K2TlAlF6 [R-3] | DFT (r2SCAN) | electrons per atom (filled shells, Al 3p): 0.5 | band centre from the valence band top (filled shells, Al 3p): -3.59 eV | electrons per atom (filled shells, F 2p): 5.7 | band centre from the valence band top (filled shells, F 2p): -2.40 eV
CaMn6Ge6 [P6/mmm, hexagonal] | DFT (r2SCAN) | reflectance (450 nm): 48 % | reflectance (550 nm): 52 % | reflectance (633 nm): 54 % | reflectance (650 nm): 54 %
FrGdMo2O8 [P-3m1, trigonal] | r2SCAN+U | magnetisation: 0.30 T
Ba5Ag [C2/m, monoclinic] | DFT (r2SCAN) | elastic constant (C44): 5.4 GPa | elastic constant (C55): 7.0 GPa | elastic constant (C66): 5.2 GPa | elastic constant (C15): 0.6 GPa | elastic constant (C25): -2.3 GPa | elastic constant (C35): -0.2 GPa